Relaxed structures from a DFT study of interstitial Si near the interface of SiO2 on Si(001) (model 3)

They can include metastable forms and reference structures, such as a clean host or a free molecule. Learned potentials proposed many of the starting structures, and made any amorphous part.

A periodic cell (H6O69Si134, charge +1, net moment 1 μB), relaxed in HSE06:
209
Lattice="10.8886 0 0 0 10.8886 0 0.5359 0.1607 30.0152" pbc="T T T"
O 2.823 8.197 0.182
O 8.31 2.723 0.278
Si 4.384 4.088 0.647
Si 1.681 7.104 0.642
Si 1.284 1.255 0.709
Si 3.936 9.319 0.657
Si 7.249 1.572 0.793
Si 7.452 7.375 0.792
Si 9.149 9.078 0.76
Si 9.426 3.771 0.89
Si 2.828 5.411 1.864
Si 2.824 0.033 1.986
Si 8.309 5.521 1.993
Si 0.093 8.201 1.985
Si 5.579 8.211 1.955
Si 5.656 2.756 2.064
Si 8.305 10.841 2.086
Si 0.05 2.593 2.18
Si 4.213 1.387 3.337
Si 1.481 4.088 3.312
Si 4.216 6.771 3.263
Si 6.954 4.17 3.394
Si 9.706 6.796 3.381
Si 1.443 9.575 3.351
Si 6.838 9.579 3.399
Si 9.62 1.261 3.515
Si 2.842 8.161 4.621
Si 8.277 2.745 4.731
Si 2.844 2.752 4.681
Si 0.156 5.437 4.72
Si 5.542 5.481 4.713
Si 8.271 8.183 4.671
Si 5.526 0.049 4.752
Si 0.131 10.854 4.811
Si 1.505 6.829 6.04
Si 6.913 6.845 6.047
Si 4.16 9.531 6.034
Si 1.481 1.399 6.065
Si 6.9 1.411 6.084
Si 4.19 4.115 6.056
Si 9.66 4.089 6.061
Si 9.611 9.51 6.092
Si 11.004 2.744 7.427
Si 5.545 2.771 7.417
Si 2.844 5.481 7.416
Si 8.277 5.463 7.373
Si 5.546 8.205 7.396
Si 11.001 8.16 7.399
Si 2.819 10.904 7.39
Si 8.268 10.922 7.417
Si 4.168 1.398 8.722
Si 9.634 6.804 8.733
Si 1.45 9.554 8.743
Si 9.627 1.395 8.781
Si 1.475 4.115 8.76
Si 6.922 4.131 8.754
Si 4.202 6.851 8.774
Si 6.886 9.577 8.758
Si 5.507 0.069 10.081
Si 2.839 2.751 10.098
Si 8.259 2.773 10.126
Si 5.573 5.486 10.113
Si 10.988 5.464 10.095
Si 2.823 8.227 10.107
Si 8.266 8.179 10.05
Si 11.002 10.917 10.109
Si 6.818 1.447 11.444
Si 4.203 4.119 11.448
Si 1.46 6.834 11.424
Si 9.604 9.538 11.397
Si 1.495 1.387 11.457
Si 9.653 4.117 11.478
Si 6.926 6.861 11.458
Si 4.152 9.637 11.463
Si 10.982 8.198 12.748
Si 5.531 8.263 12.737
Si 8.162 10.886 12.656
Si 11.03 2.731 12.792
Si 2.839 5.482 12.761
Si 8.296 5.5 12.816
Si 2.829 0.091 12.904
Si 5.49 2.788 12.896
Si 9.55 1.303 13.934
Si 1.549 4.085 14.138
Si 4.163 6.928 14.058
Si 1.42 9.534 14.132
Si 6.846 9.619 14.119
Si 6.912 4.18 14.181
Si 9.671 6.871 14.159
Si 4.144 1.465 14.371
Si 8.341 2.711 15.351
Si 11.108 5.49 15.424
Si 5.643 5.757 15.418
Si 8.286 8.307 15.407
Si 10.82 10.843 15.354
Si 2.804 8.219 15.476
Si 5.581 10.962 15.615
Si 2.962 3.038 15.764
O 0.79 1.162 16.063
Si 9.934 3.884 16.618
Si 7.275 1.233 16.841
Si 4.202 4.688 16.831
Si 1.762 6.604 16.828
Si 6.965 7.078 16.842
Si 4.14 9.556 16.842
Si 9.354 9.788 16.841
O 2.151 2.783 17.234
Si 0.631 2.212 17.277
Si 8.044 5.053 17.326
O 3.002 5.679 17.381
O 8.326 10.969 17.367
H 3.276 10.418 17.706
O 5.072 4.167 18.142
O 0.958 7.172 18.132
O 6.824 2.131 18.161
O 9.872 8.946 18.162
Si 5.561 8.412 18.307
O 11.061 1.359 18.562
Si 6.285 3.451 18.893
Si 10.579 7.722 18.946
O 7.602 4.617 19.038
O 9.501 6.491 19.175
O 6.14 9.712 19.153
O 4.953 7.404 19.446
Si 8.857 5.306 20.069
Si 10.929 1.297 20.168
H 9.775 4.205 20.313
O 5.889 3.127 20.396
O 11.096 8.217 20.388
O 4.774 0.726 20.599
O 9.363 1.266 20.604
Si 5.762 10.329 20.616
O 0.751 2.629 20.69
O 0.73 10.822 20.716
O 3.337 2.865 21.026
Si 4.738 7.576 21.051
Si 4.793 2.23 21.211
O 7.101 10.874 21.297
O 1.727 4.932 21.413
O 8.199 5.926 21.364
O 3.217 7.184 21.417
O 5.051 9.122 21.435
Si 10.979 9.488 21.383
Si 1.889 3.316 21.597
O 9.405 9.753 21.644
Si 8.623 0.276 21.667
O 5.742 6.598 21.839
Si 2.456 6.069 22.306
Si 7.054 5.973 22.514
O 5.292 2.295 22.741
O 0.803 9.179 22.785
O 6.842 4.45 22.978
O 8.697 0.961 23.111
O 1.619 2.79 23.088
O 3.576 5.27 23.153
O 1.423 6.733 23.34
O 7.545 6.925 23.707
Si 6.078 3.267 23.774
H 1.882 3.285 23.871
Si 0.67 8.037 23.926
O 10.017 7.656 24.17
Si 8.094 1.105 24.597
O 7.099 2.377 24.631
Si 3.855 5.03 24.718
O 5.057 3.97 24.795
Si 8.652 7.174 24.866
O 7.289 10.638 24.969
O 2.523 4.316 25.303
O 1.316 8.551 25.292
O 4.185 6.444 25.395
O 9.335 1.399 25.577
O 8.868 5.748 25.601
O 5.56 8.701 25.78
H 2.819 10.521 25.803
O 8.124 8.316 25.888
Si 6.975 9.458 26.037
O 0.749 2.648 26.221
Si 2.15 9.371 26.418
Si 4.605 7.581 26.471
Si 2.004 3.563 26.643
Si 10.16 2.181 26.717
O 3.274 8.335 26.998
O 9.368 3.549 27.092
Si 9.027 5.136 27.09
O 3.19 2.653 27.232
O 5.387 4.132 27.463
O 6.938 10.164 27.49
O 5.412 6.802 27.641
O 1.133 9.906 27.559
O 1.652 4.716 27.697
O 5.371 1.431 27.765
O 10.227 5.989 27.779
O 10.37 1.115 27.916
O 7.65 5.373 27.881
Si 4.595 2.824 28.007
Si 6.073 5.421 28.175
Si 6.148 0.229 28.532
Si 0.616 5.502 28.645
Si 11.056 10.692 28.593
O 9.948 9.669 29.19
O 1.419 6.718 29.326
O 5.091 10.198 29.337
H 7.702 7.304 29.375
O 7.207 0.94 29.507
O 4.36 3.137 29.581
H 2.334 2.33 29.702
O 10.94 4.452 29.714
O 5.814 5.312 29.771
O 0.98 0.268 29.904

A periodic cell (H6O69Si134), relaxed in HSE06:
209
Lattice="10.8886 0 0 0 10.8886 0 0.5359 0.1607 30.0152" pbc="T T T"
O 2.814 8.195 0.157
O 8.286 2.715 0.282
Si 4.399 4.052 0.624
Si 1.678 7.091 0.611
Si 3.932 9.317 0.619
Si 1.272 1.274 0.703
Si 9.146 9.078 0.731
Si 7.238 1.555 0.803
Si 7.442 7.37 0.771
Si 9.381 3.774 0.912
Si 2.827 5.391 1.827
Si 5.564 8.204 1.93
Si 2.81 0.027 1.957
Si 8.266 5.519 2.004
Si 0.081 8.183 1.957
Si 5.639 2.732 2.071
Si 8.298 10.823 2.082
Si 10.911 2.591 2.176
Si 4.198 6.759 3.239
Si 4.186 1.368 3.329
Si 1.465 4.083 3.289
Si 1.425 9.565 3.323
Si 6.92 4.16 3.4
Si 9.684 6.79 3.367
Si 6.82 9.563 3.384
Si 9.601 1.253 3.512
Si 2.817 8.148 4.597
Si 5.499 0.027 4.737
Si 2.813 2.738 4.665
Si 8.248 2.732 4.728
Si 0.132 5.425 4.701
Si 5.506 5.47 4.71
Si 8.246 8.168 4.662
Si 0.112 10.839 4.795
Si 4.149 4.099 6.044
Si 1.475 6.819 6.02
Si 6.886 6.829 6.041
Si 4.131 9.512 6.02
Si 1.453 1.387 6.055
Si 6.864 1.393 6.069
Si 9.633 4.08 6.051
Si 9.583 9.501 6.075
Si 5.5 2.746 7.399
Si 10.968 2.728 7.416
Si 8.246 5.445 7.372
Si 2.802 5.466 7.401
Si 10.968 8.149 7.38
Si 5.512 8.185 7.387
Si 2.788 10.888 7.378
Si 8.231 10.904 7.401
Si 4.128 1.379 8.721
Si 6.874 4.1 8.733
Si 9.601 6.804 8.724
Si 1.415 9.538 8.727
Si 6.852 9.558 8.748
Si 9.582 1.379 8.764
Si 1.43 4.108 8.751
Si 4.162 6.828 8.759
Si 2.788 2.74 10.087
Si 8.202 2.744 10.111
Si 5.523 5.45 10.092
Si 10.95 5.466 10.088
Si 2.784 8.204 10.092
Si 8.223 8.163 10.053
Si 5.472 10.932 10.076
Si 10.95 10.893 10.085
Si 1.422 1.377 11.426
Si 4.152 4.098 11.445
Si 9.572 4.13 11.433
Si 1.429 6.828 11.434
Si 6.88 6.813 11.435
Si 9.564 9.526 11.401
Si 4.122 9.596 11.449
Si 6.778 1.409 11.454
Si 10.936 2.75 12.723
Si 5.495 8.195 12.722
Si 8.13 10.859 12.69
Si 2.81 5.475 12.778
Si 8.228 5.473 12.831
Si 10.927 8.176 12.757
Si 2.771 10.955 12.838
Si 5.444 2.766 12.886
Si 9.461 1.393 13.929
Si 1.423 4.094 14.073
Si 4.164 6.886 14.115
Si 6.836 9.5 14.111
Si 1.37 9.552 14.099
Si 6.837 4.153 14.21
Si 9.612 6.843 14.173
Si 4.068 1.419 14.3
Si 10.746 10.903 15.257
Si 8.216 2.698 15.434
Si 10.997 5.44 15.449
Si 2.743 8.212 15.443
Si 5.627 5.697 15.536
Si 8.239 8.197 15.51
Si 5.483 10.838 15.476
Si 2.834 3.019 15.611
O 0.661 1.091 16.186
Si 9.78 3.899 16.711
Si 9.338 9.842 16.733
Si 7.075 1.085 16.754
Si 4.024 4.612 16.764
Si 1.666 6.621 16.783
Si 4.126 9.476 16.821
Si 7.047 6.885 17.001
O 2.056 2.828 17.095
Si 0.547 2.259 17.295
O 2.884 5.666 17.311
O 8.228 10.928 17.282
H 3.303 10.363 17.696
O 6.266 1.699 18.031
O 10.236 9.381 18.018
O 4.615 3.816 18.053
Si 8.293 5.119 18.112
O 0.931 7.251 18.096
Si 5.576 8.322 18.27
O 7.168 4.056 18.594
O 11.2 1.545 18.719
Si 5.896 3.116 18.718
Si 10.856 8.218 18.946
O 6.11 9.634 19.13
O 4.895 7.348 19.399
O 9.611 7.426 19.582
Si 9.327 5.885 20.033
O 0.81 8.811 20.189
Si 10.891 1.533 20.291
O 5.6 2.908 20.273
H 10.601 5.226 20.35
O 9.303 1.313 20.544
Si 5.797 10.208 20.622
O 4.699 0.503 20.744
O 0.49 2.924 20.909
Si 4.833 7.459 21.016
O 0.808 0.357 21.067
O 3.133 2.587 21.108
Si 4.643 2.049 21.234
O 7.158 10.788 21.236
O 8.412 5.854 21.366
Si 11.206 9.745 21.411
O 1.872 4.931 21.479
O 3.315 7.172 21.467
O 5.243 8.954 21.479
O 9.581 9.778 21.486
Si 8.673 0.228 21.576
Si 1.832 3.325 21.708
O 5.86 6.414 21.67
Si 7.183 5.862 22.395
Si 2.559 6.079 22.367
O 5.236 2.256 22.724
O 0.869 9.24 22.831
O 6.921 4.347 22.884
O 8.768 0.839 23.061
O 1.771 2.847 23.246
O 3.681 5.306 23.216
O 1.477 6.762 23.343
O 7.557 6.833 23.642
Si 6.107 3.214 23.694
H 1.029 3.029 23.819
Si 0.685 8.048 23.91
O 10.024 7.652 24.098
Si 8.153 1.057 24.527
O 7.139 2.302 24.528
O 5.153 3.931 24.778
Si 3.974 5.022 24.76
Si 8.663 7.13 24.784
O 7.366 10.604 24.973
O 1.275 8.52 25.324
O 4.382 6.436 25.402
O 9.405 1.41 25.487
O 2.644 4.451 25.454
O 8.917 5.717 25.544
O 8.13 8.251 25.838
O 5.583 8.742 25.84
H 2.836 10.462 25.79
Si 7.034 9.436 26.038
O 0.792 2.686 26.123
Si 2.163 9.319 26.416
Si 4.665 7.576 26.497
Si 10.215 2.181 26.643
Si 2.059 3.558 26.645
Si 9.057 5.116 27.035
O 3.286 8.273 26.982
O 9.403 3.528 27.051
O 3.215 2.591 27.218
O 5.384 4.131 27.45
O 7.025 10.148 27.498
O 1.179 9.872 27.582
O 5.429 1.414 27.73
O 10.263 5.96 27.725
O 5.451 6.813 27.7
O 10.437 1.108 27.834
O 1.643 4.584 27.805
O 7.675 5.346 27.829
Si 4.624 2.793 27.978
Si 6.104 5.403 28.165
Si 6.184 0.205 28.508
Si 0.612 5.476 28.647
Si 11.081 10.691 28.565
O 9.951 9.693 29.168
O 1.426 6.708 29.289
O 5.103 10.177 29.293
H 7.701 7.279 29.356
O 7.207 0.917 29.52
O 4.396 3.091 29.558
H 2.329 2.372 29.719
O 10.874 4.514 29.758
O 5.868 5.255 29.765
O 0.977 0.294 29.883

A periodic cell (H6O69Si134, charge -1, net moment 1 μB), relaxed in HSE06:
209
Lattice="10.8886 0 0 0 10.8886 0 0.5359 0.1607 30.0152" pbc="T T T"
O 2.828 8.192 0.15
O 8.331 2.724 0.259
Si 1.67 7.109 0.607
Si 3.935 9.32 0.634
Si 1.279 1.284 0.726
Si 4.397 4.116 0.677
Si 9.15 9.095 0.74
Si 7.259 1.587 0.783
Si 7.465 7.378 0.771
Si 9.446 3.78 0.857
Si 2.823 5.427 1.854
Si 5.59 8.215 1.93
Si 2.83 0.03 1.964
Si 8.336 5.525 1.969
Si 0.103 8.21 1.955
Si 5.686 2.773 2.064
Si 8.313 10.851 2.072
Si 0.065 2.629 2.184
Si 4.238 6.768 3.241
Si 4.241 1.378 3.311
Si 1.507 4.097 3.316
Si 1.469 9.56 3.329
Si 7.002 4.163 3.384
Si 9.739 6.792 3.356
Si 6.861 9.573 3.381
Si 9.646 1.26 3.494
Si 2.872 8.151 4.605
Si 8.309 8.178 4.645
Si 5.553 0.041 4.736
Si 2.881 2.741 4.659
Si 8.313 2.733 4.725
Si 0.184 5.44 4.717
Si 5.575 5.468 4.682
Si 0.162 10.844 4.778
Si 1.525 1.373 6.028
Si 4.237 4.093 6.032
Si 1.548 6.816 6.034
Si 6.958 6.823 6.002
Si 4.199 9.51 6.015
Si 6.941 1.389 6.072
Si 9.702 4.07 6.051
Si 9.662 9.496 6.069
Si 8.319 5.455 7.344
Si 0.166 2.705 7.392
Si 5.593 2.752 7.402
Si 2.894 5.452 7.395
Si 0.165 8.153 7.391
Si 5.597 8.166 7.352
Si 2.854 10.88 7.365
Si 8.32 10.895 7.4
Si 4.217 1.358 8.688
Si 1.524 4.068 8.72
Si 6.978 4.12 8.728
Si 4.27 6.814 8.743
Si 9.683 6.786 8.707
Si 1.517 9.529 8.748
Si 6.954 9.506 8.713
Si 9.696 1.357 8.764
Si 11.048 5.433 10.035
Si 5.571 10.882 10
Si 2.885 2.706 10.064
Si 8.345 2.775 10.076
Si 5.629 5.457 10.107
Si 8.321 8.134 10.057
Si 2.915 8.184 10.087
Si 11.042 10.861 10.12
Si 6.908 1.378 11.291
Si 1.554 1.342 11.437
Si 4.253 4.063 11.411
Si 1.529 6.78 11.356
Si 9.675 9.455 11.43
Si 4.283 9.565 11.445
Si 9.714 4.137 11.454
Si 7.001 6.798 11.482
Si 8.234 10.905 12.593
Si 5.58 2.651 12.735
Si 11.113 2.761 12.734
Si 2.902 5.452 12.716
Si 10.994 7.988 12.749
Si 5.674 8.229 12.794
Si 2.911 10.885 12.83
Si 8.331 5.429 12.88
Si 9.622 1.368 13.854
Si 4.245 6.857 14.032
Si 1.499 9.404 13.984
Si 6.919 3.964 14.105
Si 1.601 4.092 14.123
Si 7.015 9.645 14.147
Si 4.264 1.375 14.231
Si 9.595 6.769 14.396
Si 10.653 10.543 15.01
Si 8.971 8.897 15.206
Si 5.654 5.512 15.3
Si 8.343 2.568 15.393
Si 2.805 8.095 15.417
Si 11.09 5.327 15.538
Si 2.995 2.842 15.603
Si 5.614 10.898 15.608
Si 7.665 6.239 16.134
O 11.042 0.262 16.486
Si 10.03 3.555 16.65
O 2.091 2.009 16.708
Si 4.021 9.56 16.743
Si 4.188 4.521 16.793
Si 1.772 6.504 16.839
Si 7.259 1.127 16.944
Si 0.545 1.704 17.121
O 3.001 5.531 17.335
H 3.079 10.512 17.392
Si 8.634 9.244 17.476
O 8.174 10.826 17.633
H 9.564 3.929 18.002
Si 7.147 7.551 17.988
O 6.841 2.157 18.148
O 5.054 4.081 18.106
O 1.099 7.164 18.174
O 9.988 8.907 18.349
Si 5.188 8.617 18.508
O 0.42 1.423 18.703
Si 6.32 3.486 18.909
Si 10.7 7.614 19.033
O 7.505 4.577 19.164
O 9.702 6.332 19.177
O 5.609 9.997 19.317
Si 8.105 6.078 19.493
O 4.424 7.672 19.616
Si 10.918 1.289 20.236
O 5.761 3.042 20.354
O 9.315 1.167 20.529
O 11.2 8.145 20.486
O 0.702 10.815 20.832
O 0.567 2.631 20.931
Si 5.547 10.429 20.864
O 3.194 3.004 21.045
O 4.556 0.787 21.061
O 8.034 6.27 21.115
Si 4.509 7.687 21.228
Si 4.648 2.378 21.3
O 7.024 10.86 21.334
Si 10.961 9.442 21.418
Si 8.58 0.209 21.613
O 1.566 4.987 21.572
O 9.359 9.677 21.605
Si 1.757 3.365 21.707
O 3.025 7.308 21.726
O 4.975 9.166 21.714
O 5.559 6.618 21.834
Si 7.008 6.114 22.337
Si 2.311 6.087 22.486
O 5.14 2.622 22.822
O 6.969 4.56 22.79
O 0.742 9.163 22.86
O 8.716 0.891 23.07
O 1.623 2.823 23.218
O 3.492 5.266 23.231
O 1.309 6.689 23.593
O 7.474 7.006 23.609
Si 6.172 3.491 23.696
H 2.094 3.256 23.933
Si 0.58 8.062 24.023
O 9.917 7.732 24.226
Si 8.082 1.163 24.515
O 7.164 2.49 24.478
O 5.332 4.326 24.799
Si 3.929 5.105 24.76
Si 8.524 7.227 24.814
O 7.2 10.753 24.958
O 2.741 4.194 25.384
O 4.056 6.558 25.428
O 1.199 8.617 25.395
O 9.311 1.436 25.529
O 8.733 5.811 25.581
O 7.989 8.368 25.838
O 5.455 8.814 25.794
H 2.773 10.563 25.776
Si 6.893 9.549 25.998
O 0.733 2.684 26.211
Si 2.099 9.446 26.446
Si 4.534 7.672 26.494
Si 10.127 2.225 26.668
Si 2.005 3.559 26.668
O 9.327 3.596 27.022
Si 8.947 5.173 27.048
O 3.22 8.426 27.06
O 3.083 2.615 27.403
O 5.233 4.182 27.484
O 6.919 10.223 27.469
O 1.601 4.794 27.608
O 5.372 6.858 27.628
O 1.138 10.033 27.605
O 5.352 1.477 27.772
O 10.147 6.013 27.767
O 10.306 1.178 27.894
O 7.566 5.349 27.855
Si 4.536 2.836 28.068
Si 5.993 5.457 28.158
Si 6.133 0.266 28.524
Si 0.568 5.531 28.595
Si 11.004 10.779 28.603
O 9.92 9.713 29.171
O 1.378 6.733 29.299
O 5.084 10.217 29.319
H 7.725 7.293 29.354
O 7.197 0.964 29.501
H 2.347 2.339 29.716
O 4.389 3.12 29.651
O 10.941 4.444 29.655
O 5.77 5.353 29.761
O 0.88 0.362 29.939

A periodic cell (H6O69Si134, charge -2), relaxed in HSE06:
209
Lattice="10.8886 0 0 0 10.8886 0 0.5359 0.1607 30.0152" pbc="T T T"
O 2.834 8.174 0.155
O 8.338 2.704 0.26
Si 1.68 7.091 0.62
Si 3.938 9.303 0.644
Si 1.284 1.261 0.732
Si 4.401 4.109 0.677
Si 9.153 9.084 0.738
Si 7.26 1.574 0.79
Si 7.471 7.361 0.772
Si 9.456 3.757 0.861
Si 2.83 5.41 1.867
Si 5.594 8.193 1.933
Si 8.34 5.504 1.967
Si 0.105 8.194 1.956
Si 2.829 10.896 1.977
Si 5.685 2.759 2.067
Si 8.313 10.832 2.076
Si 0.067 2.602 2.192
Si 4.242 1.359 3.315
Si 1.511 4.072 3.322
Si 4.244 6.749 3.255
Si 1.466 9.537 3.341
Si 7.004 4.145 3.39
Si 9.743 6.769 3.354
Si 6.861 9.55 3.384
Si 9.647 1.235 3.505
Si 2.87 8.128 4.617
Si 8.306 8.147 4.643
Si 2.88 2.715 4.668
Si 8.31 2.709 4.733
Si 0.183 5.415 4.718
Si 5.577 5.445 4.696
Si 5.552 10.906 4.739
Si 0.158 10.815 4.796
Si 1.526 1.346 6.044
Si 4.235 4.065 6.042
Si 1.545 6.787 6.042
Si 6.966 6.795 6.016
Si 4.2 9.488 6.022
Si 6.936 1.364 6.08
Si 9.703 4.046 6.056
Si 9.646 9.459 6.075
Si 0.163 2.683 7.402
Si 5.585 2.72 7.416
Si 2.889 5.422 7.405
Si 8.317 5.415 7.362
Si 0.147 8.113 7.396
Si 5.602 8.145 7.356
Si 2.858 10.854 7.382
Si 8.307 10.861 7.406
Si 4.216 1.333 8.721
Si 1.524 4.037 8.742
Si 6.976 4.073 8.748
Si 9.681 6.74 8.732
Si 4.28 6.784 8.735
Si 1.497 9.498 8.735
Si 6.932 9.494 8.738
Si 9.686 1.324 8.758
Si 2.904 8.152 10.049
Si 2.879 2.677 10.099
Si 8.324 2.697 10.097
Si 5.63 5.425 10.112
Si 11.035 5.372 10.075
Si 8.311 8.11 10.053
Si 5.554 10.862 10.06
Si 11.048 10.852 10.112
Si 1.576 6.725 11.336
Si 6.911 1.324 11.388
Si 4.269 4.028 11.433
Si 9.669 9.452 11.399
Si 4.188 9.551 11.449
Si 1.543 1.314 11.478
Si 9.71 4.021 11.477
Si 6.993 6.781 11.476
Si 11.106 8.063 12.635
Si 2.906 5.398 12.744
Si 5.585 8.205 12.726
Si 8.253 10.823 12.673
Si 5.583 2.649 12.81
Si 11.077 2.649 12.83
Si 8.364 5.394 12.825
Si 2.85 10.861 12.916
Si 9.632 1.205 14.02
Si 4.228 6.847 14.035
Si 6.947 4.028 14.129
Si 9.812 6.784 14.066
Si 1.384 9.417 14.116
Si 6.911 9.552 14.107
Si 1.603 4.036 14.157
Si 4.24 1.356 14.304
Si 8.336 8.114 15.232
Si 5.733 5.623 15.314
Si 8.381 2.631 15.38
Si 2.83 8.121 15.423
Si 11.127 5.401 15.488
Si 10.696 10.553 15.471
Si 5.656 10.898 15.626
Si 3.081 2.93 15.689
O 0.876 0.709 16.185
Si 7.637 6.269 16.379
Si 10.051 3.677 16.629
Si 4.317 4.589 16.759
Si 1.854 6.506 16.837
Si 4.087 9.548 16.762
Si 7.344 1.189 16.914
Si 9.088 9.438 17.024
O 2.281 2.515 17.097
Si 0.737 1.984 17.157
O 3.097 5.55 17.306
H 3.142 10.492 17.423
O 8.352 10.896 17.443
H 9.583 4.06 17.977
O 5.165 4.098 18.066
Si 7.382 7.83 18.093
O 10.243 8.884 18.091
O 6.961 2.179 18.177
O 1.217 7.06 18.232
Si 5.318 8.663 18.524
O 11.188 1.399 18.607
Si 6.418 3.529 18.904
Si 10.782 7.627 18.957
O 7.552 4.657 19.204
O 9.766 6.378 19.192
O 5.553 10.11 19.317
Si 8.15 6.186 19.516
O 4.529 7.705 19.621
Si 10.908 1.361 20.171
O 5.816 3.066 20.338
O 11.219 8.245 20.406
O 9.321 1.276 20.551
O 0.627 2.72 20.775
O 0.702 10.906 20.798
Si 5.547 10.499 20.865
O 3.243 3.093 21.013
O 4.548 0.845 21.113
O 8.132 6.285 21.168
Si 4.591 7.731 21.224
Si 4.683 2.441 21.28
O 7.027 10.951 21.322
Si 10.964 9.517 21.351
O 1.602 5.065 21.51
Si 8.583 0.28 21.594
Si 1.781 3.441 21.614
O 9.364 9.75 21.551
O 3.098 7.361 21.719
O 5.034 9.215 21.725
O 5.623 6.661 21.868
Si 2.346 6.146 22.443
Si 7.077 6.152 22.354
O 5.154 2.701 22.81
O 7.022 4.604 22.84
O 0.733 9.223 22.803
O 8.717 0.913 23.08
O 1.58 2.885 23.118
O 3.49 5.297 23.22
O 1.328 6.753 23.537
O 7.525 7.049 23.638
Si 6.189 3.535 23.704
H 2.058 3.289 23.845
Si 0.616 8.132 23.973
O 9.967 7.798 24.268
Si 8.071 1.179 24.516
O 7.15 2.506 24.496
Si 3.922 5.123 24.745
O 5.334 4.363 24.806
Si 8.575 7.268 24.833
O 7.195 10.765 24.966
O 1.289 8.703 25.316
O 2.737 4.197 25.362
O 4.029 6.568 25.438
O 9.296 1.444 25.543
O 8.793 5.847 25.596
O 5.475 8.802 25.793
O 8.02 8.395 25.867
H 2.831 10.636 25.85
Si 6.902 9.556 26.002
O 0.735 2.673 26.191
Si 2.134 9.487 26.439
Si 4.536 7.675 26.493
Si 2.002 3.559 26.642
Si 10.129 2.229 26.666
O 9.348 3.61 27.027
Si 8.963 5.187 27.055
O 3.235 8.45 27.064
O 3.079 2.623 27.392
O 5.238 4.173 27.483
O 6.911 10.225 27.476
O 1.583 4.788 27.585
O 5.364 6.852 27.629
O 1.122 10.023 27.583
O 5.336 1.468 27.781
O 7.564 5.35 27.835
O 10.142 6.018 27.817
O 10.316 1.183 27.895
Si 4.528 2.834 28.066
Si 5.994 5.451 28.153
Si 6.124 0.262 28.532
Si 0.575 5.512 28.607
Si 11.005 10.774 28.595
O 9.919 9.711 29.169
O 1.401 6.704 29.309
O 5.082 10.21 29.331
H 7.727 7.279 29.354
O 7.191 0.963 29.504
O 4.379 3.123 29.648
H 2.358 2.319 29.728
O 10.964 4.412 29.663
O 5.779 5.342 29.757
O 0.894 0.343 29.928
